Calculated properties

mBEEF run on SrMg₂O₃ (space group Immm, #71) finished: V/N = 12.3 Å3/atom
EAM (force field) run on Zr₄Co (space group Ibam, #72) finished: V/N = 20.3 Å3/atom
MEAM (force field) run on FeCo₂Ni₅ (space group Cmmm, #65) finished: V/N = 11.1 Å3/atom
HSE06 run on BaSeAsPO8 (space group Cm) finished: V/N = 14.6 Å3/atom